First-principles data

- lime (CaO), (210) facet, outermost layer CaO, subsurface CaO, from the bulk band edges: r2SCAN electron affinity 0.20 eV [measured: CaO (Fm-3m): electron affinity 0.8 eV (approximate)]